Calculated properties

With r2SCAN, we obtain for HgZn2O3 [Fdd2] a states at the Fermi level per eV per atom of its element (Hg 5d) of 0.002, a states at the Fermi level per eV per atom of its element (Zn 3d) of 0.002 and a states at the Fermi level per eV per atom of its element (O 2p) of 0.007.
With r2SCAN, we obtain for HfCoNi2 [P4/mmm] a states at the Fermi level per eV per atom of its element (Hf 5d) of 0.095, a states at the Fermi level per eV per atom of its element (Co 3d) of 0.87 and a states at the Fermi level per eV per atom of its element (Ni 3d) of 0.50.
With r2SCAN, we obtain for Sr2AuUS5 [Cmc2_1] a states at the Fermi level per eV per atom of its element (Sr 4d) of 0.034, a states at the Fermi level per eV per atom of its element (Au 5d) of 0.38, a states at the Fermi level per eV per atom of its element (U 6d) of 0.11, a states at the Fermi level per eV per atom of its element (U 5f) of 1.57 and a states at the Fermi level per eV per atom of its element (S 3p) of 0.15.
With r2SCAN, we obtain for Mg8Cu2Zn [Immm] a states at the Fermi level per eV per atom of its element (Cu 3d) of 0.034 and a states at the Fermi level per eV per atom of its element (Zn 3d) of 0.003.
With r2SCAN+rVV10, we obtain for PdTe2Se [P-1] a states at the Fermi level per eV per atom of its element (Pd 4d) of 0.11, a states at the Fermi level per eV per atom of its element (Te 5s) of 0.018, a states at the Fermi level per eV per atom of its element (Te 5p) of 0.34 and a states at the Fermi level per eV per atom of its element (Se 4p) of 0.35.
Calculations on CaMg6Ag6 [Immm] with r2SCAN yield a states at the Fermi level per eV per atom of its element (Ca 3d) of 0.67 and a states at the Fermi level per eV per atom of its element (Ag 4d) of 0.033.
Calculations on Y2MgCu3Ga4 [P-4m2] with r2SCAN yield a states at the Fermi level per eV per atom of its element (Y 4d) of 0.79, a states at the Fermi level per eV per atom of its element (Cu 3d) of 0.12, a states at the Fermi level per eV per atom of its element (Ga 4s) of 0.030 and a states at the Fermi level per eV per atom of its element (Ga 4p) of 0.51.
With r2SCAN, we obtain for Pd3Au4In [Immm] a states at the Fermi level per eV per atom of its element (Pd 4d) of 0.34, a states at the Fermi level per eV per atom of its element (Au 5d) of 0.11, a states at the Fermi level per eV per atom of its element (In 5s) of 0.093 and a states at the Fermi level per eV per atom of its element (In 5p) of 0.39.